DFT results

formula  system  method  Zr mean bond length (domain interior) [Å]  average bond length of Zr at the domain wall [Å]  Zr mean bond length (moving domain wall, transition state) [Å]
the 180° domain wall on (010) in polar orthorhombic (Pca21) ZrO2  with the tetragonal pattern kept and the polar layers shifted by half a cell, strained across the polar axis by 0% along a and -1.5% along b  r²SCAN+rVV10  2.154  2.189  2.236